Co2AlO4 in Imma was studied in r²SCAN+U, where its electron DOS mass mde equals 0.96 m_0, its effective density of states in the conduction band at room temperature equals 2.3e+19 per cm³, its energy of the next same-spin conduction band above the lowest conduction band equals 0.30 eV, its valence-band hole effective mass equals 6.8 m_0, its effective hole mass for density of states calculations equals 8.0 m_0 and its valence band effective density of states Nv at room temperature equals 5.7e+20 per cm³.
C20H26N4 in P-1 was studied in r²SCAN+rVV10, where its electron DOS mass mde equals 3.7 m_0, its effective density of states in the conduction band at room temperature equals 1.8e+20 per cm³, its gap to the next-higher conduction band equals 0.24 eV, its valence-band hole effective mass equals 5.4 m_0, its effective hole mass for density of states calculations equals 4.7 m_0 and its valence band effective density of states Nv at room temperature equals 2.6e+20 per cm³.
orthorhombic AgO5SeV in Pbcm was studied in r2SCAN meta-GGA, where its electron DOS mass mde equals 4.5 m_0, its effective density of states in the conduction band at room temperature equals 2.4e+20 per cm³, its gap to the next-higher conduction band equals 0.00 eV, its valence-band hole effective mass equals 3.0 m_0, its effective hole mass for density of states calculations equals 7.3 m_0 and its valence band effective density of states Nv at room temperature equals 5e+20 per cm³.
monoclinic BiK3La2S6 in C2/m was studied in r²SCAN+rVV10, where its electron DOS mass mde equals 2.1 m_0, its effective density of states in the conduction band at room temperature equals 7.8e+19 per cm³, its gap to the next-higher conduction band equals 0.17 eV, its valence-band hole effective mass equals 3.0 m_0, its effective hole mass for density of states calculations equals 11 m_0 and its valence band effective density of states Nv at room temperature equals 8.7e+20 per cm³.
Tl3LaSm2S6 in C2/m was studied in r²SCAN+rVV10, where its electron DOS mass mde equals 3.5 m_0, its effective density of states in the conduction band at room temperature equals 1.7e+20 per cm³, its gap to the next-higher conduction band equals 0.04 eV, its valence-band hole effective mass equals 0.39 m_0, its effective hole mass for density of states calculations equals 0.41 m_0 and its valence band effective density of states Nv at room temperature equals 6.5e+18 per cm³.
NaLi3Mg4F12 in Im-3 was studied in r2SCAN meta-GGA, where its electron DOS mass mde equals 0.60 m_0, its effective density of states in the conduction band at room temperature equals 1.2e+19 per cm³, its gap to the next-higher conduction band equals 3.60 eV, its valence-band hole effective mass equals 9.8 m_0, its effective hole mass for density of states calculations equals 16 m_0 and its valence band effective density of states Nv at room temperature equals 1.6e+21 per cm³.
monoclinic Ac2K3NpSe6 in C2/m was studied in r²SCAN+rVV10, where its electron DOS mass mde equals 1.5 m_0, its effective density of states in the conduction band at room temperature equals 4.5e+19 per cm³, its energy of the next same-spin conduction band above the lowest conduction band equals 0.07 eV, its valence-band hole effective mass equals 11 m_0, its effective hole mass for density of states calculations equals 8.5 m_0 and its valence band effective density of states Nv at room temperature equals 6.2e+20 per cm³.
orthorhombic zirconia in Pnma was studied in r2SCAN meta-GGA, where its electron DOS mass mde equals 4.6 m_0, its effective density of states in the conduction band at room temperature equals 2.4e+20 per cm³, its gap to the next-higher conduction band equals 0.00 eV, its valence-band hole effective mass equals 2.2 m_0, its effective hole mass for density of states calculations equals 4.0 m_0 and its valence band effective density of states Nv at room temperature equals 2e+20 per cm³.
Within r²SCAN+U, cubic Ca3FeO12ScSi3 in Ia-3 is found to have an electron DOS mass mde of 31 m_0, an effective density of states in the conduction band at room temperature of 4.2e+21 per cm³, an energy of the next same-spin conduction band above the lowest conduction band of 0.00 eV, a valence-band hole effective mass of 35 m_0, an effective hole mass for density of states calculations of 19 m_0 and a valence band effective density of states Nv at room temperature of 2.1e+21 per cm³.
Within r²SCAN+rVV10, monoclinic C2H4O6P2Sn2 in P21/c is found to have an electron DOS mass mde of 2.3 m_0, an effective density of states in the conduction band at room temperature of 9e+19 per cm³, a gap to the next-higher conduction band of 0.00 eV, a valence-band hole effective mass of 2.2 m_0, an effective hole mass for density of states calculations of 5.1 m_0 and a valence band effective density of states Nv at room temperature of 2.9e+20 per cm³.
Within r2SCAN meta-GGA, beta-rhenium dioxide is found to have an electron DOS mass mde of 1.4 m_0, an effective density of states in the conduction band at room temperature of 3.9e+19 per cm³, an energy of the next same-spin conduction band above the lowest conduction band of 0.88 eV, a valence-band hole effective mass of 1.1 m_0, an effective hole mass for density of states calculations of 4.5 m_0 and a valence band effective density of states Nv at room temperature of 2.4e+20 per cm³.
AcCo4O8 in C2/m was studied in r²SCAN+U, where its electron DOS mass mde equals 6.6 m_0, its effective density of states in the conduction band at room temperature equals 4.2e+20 per cm³, its energy of the next same-spin conduction band above the lowest conduction band equals 0.28 eV, its valence-band hole effective mass equals 2.5 m_0, its effective hole mass for density of states calculations equals 2.2 m_0 and its valence band effective density of states Nv at room temperature equals 8.3e+19 per cm³.